1. YTl2InBr6 (R3), Hg substituting for In, 1 in 4: HSE (remark: doubtful: a missing or small moment may come from starting with too little spin, or none) calculated widest band gap in the vicinity of the Fermi level 2.729 eV, calculated E_gap (HOMO-LUMO) 0.000 eV